RhCdTe in F-43m; SOGGA; bulk modulus 114 GPa